{"formula": "monoclinic hafnium dioxide", "sg": "P2₁/c", "case": "substitutional Zr on the Hf site adjacent to a N interstitial defect (Zr_Hf–Nᵢ), charge +2, spin 1/2, about C1 symmetry, nucleus: Hf with 7 O at 2.03 to 2.26 Å and 1 N at 2.93 Å, 2.93 Å from the atom with the most spin", "xc": "HSE06", "site spin magnetisation (Voronoi-cell integration) [electrons]": 0.007, "atomic s spin population ρs (PAW sphere) [electrons]": 0.001, "p-orbital spin population in the atom's PAW sphere [electrons]": 0.001, "Nd↑ − Nd↓ in the atom's PAW sphere [electrons]": 0.004}
{"formula": "splitting of CHCCHCHCHC* into CHCHCHC* and CHC* on the (010) face of NiSi terminated by nickel and silicon (b the shortest axis, c the longest)", "xc": "optB88-vdW//rev-vdW-DF2", "remark": "not checked against measurements; the surface itself rearranges", "reaction energy with each species adsorbed separately [eV]": 0.62}
{"formula": "clean HfN(100) surface after uptake of 19.6 F atoms/nm²", "case": "0.81 nm² slab cell", "xc": "r2SCAN+rVV10", "remark": "a rebuilt layer, which a real surface needn't reach; from a provisional projection; the slab may be too thin", "mean fluorine–hafnium ICOHP for added fluorine that is 2-fold coordinated by hafnium and sits over 0.6 Å below at least one of those atoms [eV]": -4.28, "bond order (ICOBI) averaged over the bonds from added F to its Hf neighbours (2 bonded, one or more over 0.6 Å higher than the F)": 0.41}
{"formula": "bare C54-TiSi2(001)", "case": "surface Ti atom (bonded to 8 Si, and to I of the adsorbate; level with the adsorbate-free surface's top heavy atom; one of 2 alike) beside intact adsorbed TiI4, coverage 0.64 per nm²", "xc": "RPBE ΔSCF on r2SCAN+rVV10 geometries", "remark": "its lab check passed, but had no case like this; the thin slab distorts; the surface is metastable, as it has a lower form; partly dissociated, with a bond stretched by over 18%", "XPS chemical shift of Ti 2p3/2 from the substrate component [eV]": 0.58}
{"formula": "product complex for the gas-phase ligand-exchange reaction VCl₄ + Al(C₂H₅)₃ → V(C₂H₅)Cl₃ + Al(C₂H₅)₂Cl", "case": "2S+1 = 2", "xc": "ωB97X-D3(BJ)", "Cl–Al Mayer BO (additional inter-reactant bond)": 0.61, "Hirshfeld group charge Q of the atoms originating from the first reactant [e]": -0.16, "summed atomic spin populations Σρ_spin of the reactant 1 fragment": 1.06}
{"formula": "amorphous In-Ga-Zn oxide (In:Ga:Zn = 10:1:1)", "case": "O atom (bonded to 3 In and 1 Ga; 3.76 Å from the defect) at an O vacancy (charge 0; the missing O was bonded to 4 In; nearest metals In at 1.4 Å, In at 2.1 Å, In at 2.2 Å, In at 2.5 Å and In at 3.8 Å)", "xc": "r2SCAN", "remark": "not checked against measurements; a learned potential made the glass; it may ionize in a larger cell; with the core hole its sign may differ", "initial-state oxygen 1s core-electron binding energy minus its mean value in the film without defects [eV]": 0.47, "initial-state O 1s core-level binding energy shift relative to the same atom in the defect-free structure [eV]": 0.02}
{"formula": "amorphous In-Ga oxide (In:Ga = 1:1)", "case": "nearest metal to an H on metal at an O vacancy holding one H (charge -1; with two electrons trapped on metals)", "xc": "r2SCAN", "remark": "such values missed their lab check, which had only other elements; a learned potential made the glass; most sites may ionize in a larger cell; some sites aren't minima in HSE06; most sites are probably less stable than at charge +1", "site-averaged magnitude of C_Q for ¹¹⁵In (12 sites with In in that position) [MHz]": 275, "minimum magnitude of the ¹¹⁵In quadrupolar coupling constant C_Q over 12 In sites [MHz]": 111, "unsigned quadrupolar coupling C_Q of the ¹¹⁵In nucleus, greatest value among 12 sites where the species is In [MHz]": 442, "1σ scatter of absolute ¹¹⁵In C_Q values over 12 sites occupied by In [MHz]": 101, "size of the quadrupole coupling C_Q of ¹¹⁵In, mean over the 9 sites where it's bonded to 4 O and 1 H [MHz]": 300, "size of the quadrupole coupling C_Q of ¹¹⁵In, mean over the 3 sites where it's bonded to 5 O and 1 H [MHz]": 200}
{"formula": "F-43m SiGe containing 3.7×10²⁰ cm⁻³ of Pb_Si defects (1.56% of Si sites)", "case": "non-SOC calculation, ordered alloy host at its undoped r2SCAN lattice constants, periodic neutral impurity array", "xc": "TASK on r2SCAN geometries", "remark": "not checked against measurements", "Ec(L) − E_CBM in the undoped host [eV]": 0.541, "doping-induced shift of the L valley relative to the conduction band edge [eV]": 0.003}
{"formula": "IrAl", "sg": "Pm-3m", "case": "Ge diffusion via vacancies, substituting for Ir, as a complex with a vacant Ir site", "xc": "r2SCAN", "Bader charge on Ge in the most stable configuration [e]": -0.72, "Ge magnetic moment in the lowest-energy configuration [Bohr magnetons]": 0, "relaxation volume Ω_rel of the lowest-energy state [Å3]": -0.7, "minimum Ge-Al distance in the ground state [Å]": 2.58, "minimum Ge-Ir distance in the ground state [Å]": 2.80}
{"formula": "reaction Si3H8* → SiH3SiHSiH3* + H* on Si-terminated PtSi(011) (axes b < a < c) precovered with 3.8 CH2CHCH2 per nm²", "case": "slab cell with a surface area of 1.58 nm²", "xc": "harmonic transition-state theory on r2SCAN+rVV10//rev-vdW-DF2", "remark": "the same calculation in rev-vdW-DF2 missed its lab check on clean surfaces' barriers", "log10 of the rate constant of the forward reaction in s⁻¹ at 200 °C": -1.2, "log10 of the rate constant of the forward reaction in s⁻¹ at 300 °C": 0.9, "log10 of the rate constant of the forward reaction in s⁻¹ at 400 °C": 2.4, "log₁₀(k_−1/s⁻¹), reverse step, per site with θ = 1 for each reacting adsorbate, T = 300 °C": -2.4, "log10 of the reactive sticking probability at 300 °C, assuming no blocking by the layer": -11.8}
{"formula": "amorphous InGaZnO₄ surface with 6.9 OH groups per nm²", "case": "band of the umbrella of CH3 bonded to Si (2 modes per cell) at the reacting site after the step O-H* + O-SiMe2(NMe2)* → (O)2SiMe2* + HNMe2 (earlier: SiMe2(NMe2)2 binds at O-H and loses NMe2 as HNMe2), 1.2 nm² per periodic cell", "xc": "PBEsol", "remark": "such values missed their lab check in r2SCAN+rVV10; one small patch, and a learned potential made the glass; the product may have lower forms", "intensity-weighted average harmonic wavenumber [1/cm]": 1188}
{"formula": "C54 TiSi₂(001)/wurtzite AlN(000-1) (N-terminated) coincidence interface with Cl at a substitutional Si site", "case": "a single solute atom per 0.79 nm², 4:9 in-plane cell ratio, misoriented by 0.1°, AlN strained 2.5%/1.9%, shortest axis taken as a and longest as c", "xc": "PBEsol", "remark": "not checked against measurements; an idealized interface, with no sites tried inside the AlN", "impurity segregation energy at the most favourable site with respect to a substitutional lattice site in bulk TiSi₂ (negative = exothermic) [eV]": -1.23}